Computed values

## Sn2Nb2O7 (P1)
HSE06 results
computed minimum vertical gap between the valence and conduction bands: 2.06 eV

## LiBe2BS4 (Pmn21)
HSE06 results
computed minimum vertical gap between the valence and conduction bands: 4.66 eV
volumetric mass density: 2.34 g/cm^3
decomposition energy (negative if stable): 25 meV per atom

## orthorhombic CdZn2BeTe4 (Pmc2_1)
r2SCAN+rVV10 results
computed minimum vertical gap between the valence and conduction bands: 2.08 eV

## monoclinic RbLi2Bi3Se3S3 (C2/m)
HSE06 results
computed minimum vertical gap between the valence and conduction bands: 2.18 eV
computed band-gap energy (incl. SOC): 1.25 eV

## hexagonal ZnWN2 (P6_3mc)
r2SCANh results
computed minimum vertical gap between the valence and conduction bands: 1.95 eV
computed band-gap energy (incl. SOC): 0.40 eV
volumetric mass density: 10.99 g/cm^3
decomposition energy (negative if stable): 4 meV per atom

## monoclinic YBiO4 (P2/c)
HSE06 results
computed minimum vertical gap between the valence and conduction bands: 2.22 eV

## hexagonal potassium zinc fluoride (P6_3/mmc)
PBEsol results
computed minimum vertical gap between the valence and conduction bands: 4.10 eV

## palmierite-type Ba3Nb2O8
HSE06 results
computed minimum vertical gap between the valence and conduction bands: 6.28 eV

## monoclinic InNbO3 (P2_1/c)
HSE06 results
computed minimum vertical gap between the valence and conduction bands: 1.01 eV
computed band-gap energy (incl. SOC): 0.85 eV

## orthorhombic Cu2MgZrO4 (Pbcm)
HSE06 results
computed minimum vertical gap between the valence and conduction bands: 3.55 eV
computed band-gap energy (incl. SOC): 3.45 eV

## rhombohedral bismuth indate (R-3)
HSE06 results
computed minimum vertical gap between the valence and conduction bands: 3.57 eV
computed band-gap energy (incl. SOC): 3.16 eV

## hexagonal Li2CaO2 (P6_3/mmc)
r2SCAN+rVV10 results
computed minimum vertical gap between the valence and conduction bands: 3.91 eV